{"compound": "atomic Br adlayer on Rh(111)", "system": "slab area 1.01 × 10⁻¹⁴ cm² per cell", "method": "RPBE//rev-vdW-DF2", "mean formation energy per adsorbate (1.0 per nm², against Br2(g)) [eV]": -1.61, "mean formation energy per adsorbate (3.0 per nm², against Br2(g)) [eV]": -1.58, "mean formation energy per adsorbate (4.0 per nm², against Br2(g)) [eV]": -1.57, "mean formation energy per adsorbate (5.0 per nm², against Br2(g)) [eV]": -1.49, "mean formation energy per adsorbate (6.0 per nm², against Br2(g)) [eV]": -1.40, "mean formation energy per adsorbate (7.0 per nm², against Br2(g)) [eV]": -1.32}
{"compound": "OH adlayer on the Si-terminated NbSi2 (10-12) facet", "system": "slab area 1.53 × 10⁻¹⁴ cm² per cell", "method": "rev-vdW-DF2", "remark": "not checked against measurements; the surface itself rearranges; at best metastable in rev-vdW-DF2; lies above a mixture of thinner and denser layers in rev-vdW-DF2; may be far too high, as forms that rebuild the surface were set aside", "mean formation energy per adsorbate (15.6 per nm², against H2O(g) and H2(g)) [eV]": -0.94}
{"compound": "Al(CH3) adsorbed on Ir(211)", "system": "slab area 1.09 × 10⁻¹⁴ cm² per cell", "method": "rev-vdW-DF2", "remark": "not checked against measurements", "mean formation energy per adsorbate (0.9 per nm², against Al(s), CH4(g) and H2(g)) [eV]": -2.30, "mean formation energy per adsorbate (2.7 per nm², against Al(s), CH4(g) and H2(g)) [eV]": -2.31, "mean formation energy per adsorbate (3.7 per nm², against Al(s), CH4(g) and H2(g)) [eV]": -2.23, "mean formation energy per adsorbate (5.5 per nm², against Al(s), CH4(g) and H2(g)) [eV]": -1.96, "mean formation energy per adsorbate (6.4 per nm², against Al(s), CH4(g) and H2(g)) [eV]": -1.89, "mean formation energy per adsorbate (8.2 per nm², against Al(s), CH4(g) and H2(g)) [eV]": -1.75}
{"compound": "adlayer of Me-amd on Al-terminated RuAl(100)", "system": "1.61 nm² cell, Me-amd: N,N'-dimethylacetamidinate", "method": "rev-vdW-DF2", "remark": "not checked against measurements; at best metastable in rev-vdW-DF2; a forced packing, past saturation", "mean formation energy per adsorbate (5.0 per nm², against CH4(g), NH3(g) and H2(g)) [eV]": 3.71}
{"compound": "an adlayer of acac on Co/Si-terminated CoSi(100)", "system": "1.56 nm² cell, acac: acetylacetonate", "method": "r2SCAN+rVV10//rev-vdW-DF2", "remark": "not checked against measurements; the slab's lower magnetic state isn't used", "mean formation energy per adsorbate (0.6 per nm², against CH4(g), H2O(g) and H2(g)) [eV]": 4.07, "mean formation energy per adsorbate (1.3 per nm², against CH4(g), H2O(g) and H2(g)) [eV]": 4.02, "mean formation energy per adsorbate (1.9 per nm², against CH4(g), H2O(g) and H2(g)) [eV]": 4.15, "mean formation energy per adsorbate (2.6 per nm², against CH4(g), H2O(g) and H2(g)) [eV]": 4.33, "mean formation energy per adsorbate (3.2 per nm², against CH4(g), H2O(g) and H2(g)) [eV]": 4.55, "mean formation energy per adsorbate (3.8 per nm², against CH4(g), H2O(g) and H2(g)) [eV]": 5.02}
{"compound": "an adlayer of Cp on N-terminated ε-TaN(10-11)", "system": "1.12 nm² cell", "method": "RPBE//rev-vdW-DF2", "remark": "not checked against measurements; a forced packing, past saturation", "mean formation energy per adsorbate (4.5 per nm², against CH4(g) and H2(g)) [eV]": 6.97}
{"compound": "an adlayer of NH2 on Al/Ir-terminated IrAl(110)", "system": "1.02 nm² cell", "method": "RPBE//rev-vdW-DF2", "remark": "not checked against measurements; the surface itself rearranges", "mean formation energy per adsorbate (11.7 per nm², against NH3(g) and H2(g)) [eV]": 0.48, "mean formation energy per adsorbate (13.7 per nm², against NH3(g) and H2(g)) [eV]": 0.63, "mean formation energy per adsorbate (15.6 per nm², against NH3(g) and H2(g)) [eV]": 0.77}
{"compound": "Me-amd adlayer on Ru(0001)", "system": "1.59 nm² cell, Me-amd: N,N'-dimethylacetamidinate", "method": "RPBE//rev-vdW-DF2", "remark": "not checked against measurements; a forced packing, past saturation", "mean formation energy per adsorbate (4.4 per nm², against CH4(g), NH3(g) and H2(g)) [eV]": 6.56}